Calculated properties

formula & symmetry & case & functional & remark & result \\
\hline
unmodified copper (100) & - & ordered monolayer of the thiol C6HF5S (R-SH → RS* + ½ H2, R = pentafluorophenyl), 2-molecule cell, 3.16 molecules/nm² & r2SCAN+rVV10 on rev-vdW-DF2 geometries & not checked against measurements & work function of the uncoated surface 4.65 eV \\
amorphous multicomponent oxide with In, Ga and Zn cations in a mole ratio of 1:2:1 & - & O atom (bonded to 3 Ga and 1 Zn; to 2 Ga and 1 Zn without the defect; 3.84 Å from the defect) at interstitial H (charge +1; as a hydroxyl; nearest metals Ga at 2.5 Å, Ga at 2.5 Å, Zn at 2.9 Å, In at 3.0 Å and In at 3.9 Å) & r²SCAN & such values missed their lab check; a learned potential made the glass & quadrupole coupling C_Q of ¹⁷O 5.59 MHz; field-gradient asymmetry η 0.27 \\
pristine GaN (10$\bar{1}$0) facet & - & F atom (bonded to Mo, and to Ga of the surface; F-Mo 2.10 Å, F-surface Ga 1.95 Å) of intact adsorbed MoF6, adsorbate coverage of 1.01 per nm² & HSE06 ΔSCF on r2SCAN+rVV10 geometries & its lab check passed, but had no case like this & core-level F 1s binding energy (from the vacuum level of the adsorbate-free surface, calibrated to one measured line) 690.24 eV \\
baddeleyite-type hafnium(IV) oxide & - & complex formed by a substitutional Lu impurity at the Hf site and a substitutional S impurity at the O site, charge -1, on the O site with 3 Hf at 2.04 to 2.14 Å, atom: Lu with 6 O at 2.14 to 2.33 Å and 1 S at 2.63 Å, part of the defect & PBEsol ΔSCF on r2SCAN geometries & such values missed their lab check, which had only other elements & core-level Lu 4d binding-energy shift (relative to Lu on Hf's site at charge -1) 0.11 eV \\
α-quartz SiO2 & P3221 & Os on Si's site, charge -1, spin 3/2, about C2 symmetry, nucleus: Os with 4 O at 1.93 to 1.94 Å, part of the defect and with the most spin & HSE06 & transition-metal guests' couplings missed their lab check; the orbital term is left out, and may be large; the isotropic part lacks core polarization; in a test radical the isotropic part was over 25% off the all-electron value & axial ¹⁸⁹Os hyperfine coupling b (A∥ = a + 2b) -12.0 MHz \\
adsorbate-free TiN(100) & - & ordered monolayer of the phosphonic acid C12H24F3O3P (R-PO(OH)2 → RPO3H* + ½ H2, R = 12,12,12-trifluorododecyl), 1-molecule cell, 3.74 molecules/nm² & r2SCAN+rVV10 on rev-vdW-DF2 geometries & this kind of calculation missed its lab check; such changes were mostly too negative & change in work function on coating 1.36 eV \\
adsorbate-free Si(100) with tilted dimers in a p(2×2) arrangement & - & band of the antisymmetric Hf-Cl stretch of Cl bonded to Hf (mixed with the motion of the slab's own bonds; one mode per cell) at the reacting site after the step HfCl3* → HfCl2* + Cl* (earlier: HfCl4 dissociates at its bond to Cl), simulation cell of 1.2 nm² & r2SCAN+rVV10 & the product may have lower forms & mean length of the stretching bonds 2.298 Å; Cartesian force constant between the bond's two atoms (along the bond) 16.2 eV/Å² \\
zincblende GeSi & No. 216 & substitutional Mg impurity at the Si site, ordered host lattice, charge-neutral defect with 2 unpaired electron spins, N$_{defect}$ = 1 x 10^20 cm^-3 & r2SCAN + T-matrix and Boltzmann transport & this method missed its lab check; leaves out scattering by the defect's spin or reorientation; the change in the bonds probably reaches beyond the atoms calculated; rough, as its electronic state depends on the k-points; the real, disordered material conducts heat much less well; sensitive to a small gap between the defect's levels & mean phonon-defect scattering rate (0.5 THz) 0.048 ns⁻¹; mean phonon-defect scattering rate (1 THz) 0.86 ns⁻¹; mean phonon-defect scattering rate (1.5 THz) 6.1 ns⁻¹; mean phonon-defect scattering rate (2 THz) 100 ns⁻¹; mean phonon-defect scattering rate (3 THz) 100 ns⁻¹; mean phonon-defect scattering rate (4 THz) 83 ns⁻¹ \\
interstitially incorporated Ge in amorphous Ta$_3$N$_5$ & - & net charge +4, mean of the cells & r²SCAN & a learned potential made the glass & Bader charge of Ge (at the transition state of migration) 1.88 e; net spin moment (at the transition state of migration) 0.0 μB; distance from Ge to its nearest atom (at the transition state of migration) 1.77 Å; strain energy of the glass (at the transition state of migration) 5.53 eV \\
wurtzite AlN & P63mc & Ge on Al's site next to Si on Al's site, charge -1, spin 1/2, about Cs symmetry, nucleus: Si with 4 N at 1.68 to 1.81 Å, part of the defect, 3.47 Å from the atom with the most spin & HSE06 & this charge is never the stable one; the isotropic part lacks core polarization & isotropic ²⁹Si hyperfine coupling a 0.78 MHz; axial ²⁹Si hyperfine coupling b (A∥ = a + 2b) -1.16 MHz \\
bare α-Al$_2$O$_3$ (0001) substrate & - & C atom (in C3H9OSi; bonded to 3 H and Si; one of 2 alike) of reacted SiMe3(OMe) (split into C3H9OSi (on Al and O) and CH3 (on Al)), adsorbate coverage of 0.73 per nm² & HSE06 ΔSCF on r2SCAN+rVV10 geometries & not checked against measurements; other products may be lower & core-level C 1s binding-energy shift (relative to C bonded to 3 H and Si in gaseous SiMe3(OMe)) -0.40 eV \\
tellurobismuthite (dibismuth tritelluride) & - & substitutional Re impurity at the Bi site & DD-RSH-CAM & this method missed its lab check & highest stable charge 1 e; lowest stable charge 0.00 e \\
unmodified platinum (111) & - & ordered monolayer of the phosphonic acid C12H27O3P (R-PO(OH)2 → RPO3H* + ½ H2, R = dodecyl) & BEEF-vdW on rev-vdW-DF2 geometries & not checked against measurements; a small difference, which magnifies errors & reaction energy per added molecule (on going from 3.75 to 4.28 per nm², negative if favourable) -0.1 eV \\
outward hopping of O atoms at the Ti$_5$Si$_3$(0001) surface with Si/Ti termination & - & initial state: most stable site 2.15–4.3 Å deep, final state: most stable subsurface site down to 2.15 Å, moving atom: the most weakly adsorbed of 5 O per cell (10.4 nm⁻²), others remain adsorbed & BEEF-vdW on rescaled rev-vdW-DF2 geometries & not checked against measurements & overall barrier (without zero-point energy) 2.66 eV \\
first intermediate in the aqueous cleavage of the Al-O bond of Al(OH)2(H2O)-OSi(OH)3 (a cluster model of a silicate of Al) by two HF & - & 3 further explicit waters, etchant at 1 mol/L, its parts already together, a path on which the metal first binds the new group; at this point: with the bond whole and a new group other than water on the metal & ωB97M-V/SMD//B3LYP-D4 & - & Al-F Wiberg bond order (new bond) 0.48 \\
an O vacancy near the interface of HfO2 on Ga-terminated GaAs(001) & - & 0.4 Å into the amorphous HfO2 from interface 2, the lower cation-terminated (001) face of GaAs against HfO2, at a site bonded to 2 Ga + 1 Hf & HSE06 & one site in one model; a metastable level; a lower structure may be missing; this method missed its lab check & transition level above valence band of GaAs (+2/+1) 0.37 eV; transition level below conduction band of GaAs (+2/+1) 0.87 eV; transition level above valence band of amorphous HfO2 (+2/+1) 2.57 eV; transition level below conduction band of amorphous HfO2 (+2/+1) 2.98 eV \\
dangling bond on a Si atom bonded to three Si, with added O, near the interface of nitrided SiO$_2$ on Si(001) & - & distance from interface 1 into the Si: 1.4 Å & r²SCAN & one site in one model; the site was built around H, so may be tight; a lower structure may be missing; the passivant also bonds to other atoms; not checked against measurements & passivation reaction energy (negative if exothermic) exchanging atoms with O2 molecules (Fermi level at mid-gap of Si) -3.18 eV; passivation reaction energy (negative if exothermic) from H2O, releasing H2 (Fermi level at mid-gap of Si) -0.70 eV \\
substitutionally Mo-doped Zn$_2$SnO$_4$ (P$_{4122}$) (12.5% of Sn sites, 1.5×10²¹ cm⁻³) & - & periodically doped with neutral impurities, r2SCAN cell parameters from before doping, excluding SOC & TASK on r2SCAN geometries & not checked against measurements; one dopant per cell can't show mixed charge states & number of free carriers per dopant in the host's bands 0.00 \\
gaseous SbCl3(PMe3)⁺ & - & doublet, in loosely held pieces, cation of: trichloro(trimethylphosphine)antimony & ωB97X-D3(BJ) & - & shortest Sb-Cl distance 2.333 Å; Sb-P distance 3.855 Å \\
transition state of the gas-phase abstraction Sc(N(CH3)2)3 + CH3 → Sc(CH3NCH2)(N(CH3)2)2 + CH4 & - & reaction path with 2S+1 = 2 & ωB97X-D3(BJ) & - & magnitude of the imaginary frequency 403 cm-1; Sc-C distance (additional bond between the two reactants) 2.37 Å; Sc-C Mayer bond order (additional bond between the two reactants) 0.62; total Hirshfeld charge on the first reactant's atoms 0.13 e; net spin population on the first reactant's atoms 0.78 \\
the reaction Al(acac)* → Al* + acac* on Al-terminated NiAl(100) & - & acac: acetylacetonate & harmonic transition-state theory on optB88-vdW//rev-vdW-DF2 & the same calculation in rev-vdW-DF2 missed its lab check on barriers; DFT didn't follow the whole path & log10 of the forward rate constant in s⁻¹ (200 °C) 9.5; log10 of the forward rate constant in s⁻¹ (300 °C) 10.1; log10 of the forward rate constant in s⁻¹ (400 °C) 10.6; log10 of the backward rate constant in s⁻¹ (300 °C, per site at unit coverages) 4.2 \\
Sc-substituted GaN (P63mc, Ga-site dopant fraction 2.78%, dopant concentration 1.2×10²¹ cm⁻³) & - & periodically doped with neutral impurities, r2SCAN cell parameters from before doping, excluding SOC & TASK on r2SCAN geometries & not checked against measurements & mean energy of the Sc d level in the conduction band (above the valence band edge) 5.51 eV; bottom of the Sc d level in the conduction band (above the valence band edge) 5.20 eV; top of the Sc d level in the conduction band (above the valence band edge) 5.93 eV; filling of the Sc d level in the conduction band 0.0 %; share on Sc of the Sc d level in the conduction band 55 % \\
Zn$_{0.67}$Mg$_{0.33}$O in the NaCl (B1) structure with 8.33% lanthanum on the metal sites and compensating metal vacancies on 4.17% of them & - & 0 GPa, Zn$_{26}$Mg$_{16}$La$_4$O$_{48}$ quasirandom supercell, single configuration & LDA & the same calculation in HSE06 missed its lab check & calculated band gap (counting any defect levels) 2.1 eV \\
monoclinic zirconium(IV) oxide & No. 14 & Zr interstitial, total magnetization (μB): 0 for q = 0, 1 for q = -1, metastable minimum for q = 0 & HSE06 & from an extrapolated curve; such values missed their lab check & relaxation energy (charge -1, from the geometry of charge 0) 1.12 eV \\
an extra Pt atom in amorphous Ta75Si25 & - & relaxed from the largest voids, mean over sites & r²SCAN & not checked against measurements; a learned potential made the glass & solution energy (against bulk Pt) -0.07 eV \\
a 3-atom Mn cluster on bare C54-TiSi2(001) & - & lowest form found, unreacted with the surface & RPBE & the same calculation in r2SCAN+rVV10 missed its lab check; rests on an intact structure that is metastable against reacting with the surface; the thin slab distorts; the surface is metastable, as it has a lower form & binding energy per atom against isolated adatoms (positive if bound) 0.54 eV; energy to detach one atom as an isolated adatom 0.88 eV; binding energy per atom against free atoms (positive if bound) 2.71 eV \\
one Sc atom filling a monovacancy 1.2 Å beneath the Rh(110) surface & - & - & r2SCAN+rVV10 on rescaled rev-vdW-DF2 geometries & the same calculation in rev-vdW-DF2 missed its lab check on pure metals & substitution energy (Sc taken from solid Sc, Rh returned to solid Rh) -2.62 eV \\
CH$_3$OH adsorbed on the Ir(211) surface with 1.6 preadsorbed EtCp ligands per nm² & - & A = 1.82 nm² & rev-vdW-DF2 & this method missed its lab check on clean surfaces & adsorption energy (negative if bound) -0.77 eV \\
amorphous Ga-Zn oxide (Ga:Zn = 1:1) & - & Ga atom (bonded to 4 O; 3.64 Å from the defect) at an O vacancy holding one H (charge +1; as H on metal; the missing O was bonded to 1 Ga and 3 Zn; nearest metals Zn at 1.7 Å, Zn at 2.0 Å, Ga at 2.1 Å, Zn at 2.9 Å and Ga at 3.4 Å) & HSE06 on r2SCAN geometries & such values missed their lab check; a learned potential made the glass & quadrupole coupling C_Q of ⁷¹Ga -13.2 MHz \\
Mo(110) (clean) & - & band of the antisymmetric Ta-Cl stretch of Cl bonded to Mo and Ta (mixed with the symmetric Mo-Cl stretch of Cl bonded to three Mo; one mode per cell) at the reacting site after the step TaCl5 → TaCl4* + Cl*, simulation cell of 1.1 nm² & PBEsol & the product may have lower forms & mean length of the stretching bonds 2.410 Å \\
XeF$_2$ on pristine cubic (bixbyite) In$_2$O$_3$(111) & - & coverage 0.56 per nm², reacted: split into XeF (on O) and F (on In), 1 Xe-F bond opened & RPBE-D3//r2SCAN+rVV10 & not checked against measurements; other products may be lower & reactive adsorption energy from the gas (negative if exothermic) -1.73 eV \\
4H-carborundum & - & complex formed by C on the Si site and a substitutional Mg impurity at the Si site, 4H polytype, charge +1, Cs symmetry, local vibrational mode: the highest of 4, mainly a stretch of C-C & r²SCAN & the ground state's spin is unsure & share of the mode's kinetic energy (on the defect's C) 0.54; share of the mode's kinetic energy (on a C 1.43 Å from the defect's C) 0.42; angle of the motion from the c axis (for the defect's C) 9 degrees \\